Relaxed structures from a DFT study of a free-standing 3.01 nm thick (11-20) film of Os (P63/mmc); 22 atomic layers

They can include metastable forms, forms that only their symmetry keeps from distorting, and reference structures, such as a clean host or a free molecule. Many lattices were held, and may come from another functional.

A film (44 Os atoms), relaxed in PBEsol:
44
Lattice="4.3192 0 0 0 4.7467 0 0 0 43.8" pbc="T T F"
Os 3.239 1.693 7.71
Os 1.08 3.054 7.71
Os 1.08 0.715 8.949
Os 3.239 4.032 8.949
Os 3.239 1.589 10.316
Os 1.08 3.157 10.316
Os 1.08 0.785 11.682
Os 3.239 3.962 11.682
Os 3.239 1.584 13.044
Os 1.08 3.163 13.044
Os 1.08 0.792 14.409
Os 3.239 3.955 14.409
Os 3.239 1.585 15.769
Os 1.08 3.162 15.769
Os 1.08 0.791 17.131
Os 3.239 3.956 17.131
Os 3.239 1.581 18.492
Os 1.08 3.165 18.492
Os 1.08 0.792 19.858
Os 3.239 3.955 19.858
Os 3.239 1.584 21.22
Os 1.08 3.163 21.22
Os 1.08 0.79 22.58
Os 3.239 3.957 22.58
Os 3.239 1.581 23.942
Os 1.08 3.165 23.942
Os 1.08 0.792 25.308
Os 3.239 3.955 25.308
Os 3.239 1.583 26.669
Os 1.08 3.164 26.669
Os 1.08 0.789 28.031
Os 3.239 3.958 28.031
Os 3.239 1.581 29.391
Os 1.08 3.165 29.391
Os 1.08 0.79 30.756
Os 3.239 3.957 30.756
Os 3.239 1.589 32.118
Os 1.08 3.158 32.118
Os 1.08 0.784 33.484
Os 3.239 3.963 33.484
Os 3.239 1.659 34.851
Os 1.08 3.088 34.851
Os 1.08 0.681 36.09
Os 3.239 4.066 36.09

A film (44 Os atoms), relaxed in r2SCAN:
44
Lattice="4.3192 0 0 0 4.7467 0 0 0 43.8" pbc="T T F"
Os 3.239 1.712 7.63
Os 1.08 3.035 7.63
Os 1.08 0.708 8.87
Os 3.239 4.039 8.87
Os 3.239 1.59 10.252
Os 1.08 3.157 10.252
Os 1.08 0.784 11.622
Os 3.239 3.963 11.622
Os 3.239 1.585 12.991
Os 1.08 3.162 12.991
Os 1.08 0.792 14.364
Os 3.239 3.955 14.364
Os 3.239 1.586 15.733
Os 1.08 3.161 15.733
Os 1.08 0.791 17.103
Os 3.239 3.955 17.103
Os 3.239 1.581 18.473
Os 1.08 3.165 18.473
Os 1.08 0.792 19.845
Os 3.239 3.954 19.845
Os 3.239 1.583 21.216
Os 1.08 3.164 21.216
Os 1.08 0.79 22.584
Os 3.239 3.956 22.584
Os 3.239 1.581 23.955
Os 1.08 3.166 23.955
Os 1.08 0.792 25.327
Os 3.239 3.955 25.327
Os 3.239 1.582 26.697
Os 1.08 3.165 26.697
Os 1.08 0.788 28.067
Os 3.239 3.959 28.067
Os 3.239 1.582 29.436
Os 1.08 3.165 29.436
Os 1.08 0.789 30.809
Os 3.239 3.958 30.809
Os 3.239 1.59 32.178
Os 1.08 3.157 32.178
Os 1.08 0.783 33.548
Os 3.239 3.963 33.548
Os 3.239 1.666 34.93
Os 1.08 3.081 34.93
Os 1.08 0.662 36.17
Os 3.239 4.085 36.17

A film (44 Os atoms, net moment 2.6 μB), relaxed in r2SCAN:
44
Lattice="4.3192 0 0 0 4.7467 0 0 0 43.8" pbc="T T F"
Os 3.239 1.682 7.628
Os 1.08 3.065 7.628
Os 1.08 0.716 8.872
Os 3.239 4.03 8.872
Os 3.239 1.585 10.249
Os 1.08 3.162 10.249
Os 1.08 0.784 11.624
Os 3.239 3.962 11.624
Os 3.239 1.584 12.992
Os 1.08 3.163 12.992
Os 1.08 0.793 14.364
Os 3.239 3.954 14.364
Os 3.239 1.586 15.733
Os 1.08 3.161 15.733
Os 1.08 0.792 17.104
Os 3.239 3.955 17.104
Os 3.239 1.582 18.472
Os 1.08 3.165 18.472
Os 1.08 0.793 19.845
Os 3.239 3.954 19.845
Os 3.239 1.583 21.216
Os 1.08 3.164 21.216
Os 1.08 0.79 22.584
Os 3.239 3.956 22.584
Os 3.239 1.581 23.955
Os 1.08 3.166 23.955
Os 1.08 0.792 25.328
Os 3.239 3.955 25.328
Os 3.239 1.581 26.696
Os 1.08 3.165 26.696
Os 1.08 0.788 28.067
Os 3.239 3.959 28.067
Os 3.239 1.58 29.436
Os 1.08 3.166 29.436
Os 1.08 0.789 30.808
Os 3.239 3.957 30.808
Os 3.239 1.589 32.176
Os 1.08 3.158 32.176
Os 1.08 0.789 33.551
Os 3.239 3.958 33.551
Os 3.239 1.657 34.928
Os 1.08 3.09 34.928
Os 1.08 0.691 36.172
Os 3.239 4.055 36.172
